Computed values

compound; symmetry; theory; energy of formation [eV/atom]
SrPt2InSb; P2_1/m; r2SCAN+SOC; -0.84